crystal  space group  theory  result
CuMn2O5  P-1  r²SCAN+U  mean atomic volume 10 Å³ per atom
LaTe3  Cmcm  r²SCAN+rVV10  mean atomic volume 32 Å³ per atom
RbFeF4  P4/mmm  HSE  HSE06 band gap reduction on ferromagnetic spin alignment 1.32 eV; FM-state bandgap (HSE06) 3.60 eV
NaIO4  Pbcn  r²SCAN  magnetic moment 0.0 Bohr magnetons per atom
Sc2TiPt5  I4/mmm  GGA-PBE  maximum local magnetic moment 0.87 μ_B; saturation magnetic polarisation Js 0.14 T; spin polarization ratio at the Fermi energy (absolute value) 44 %; energy of the lowest non-ferromagnetic order relative to the ferromagnetic state 24 meV per magnetic atom
Rh4Pt2Al7  R-3m  GGA-PBE  formation enthalpy -1.0 eV/atom
LiMoF4  P-1  r²SCAN  mass density 4.47 g/cc; formation energy with respect to competing phases -12 meV/atom; E_coh 4.59 eV/atom
Cs2MnPdCl6  P4/mmm  r²SCAN+U  mean atomic volume 26 Å³ per atom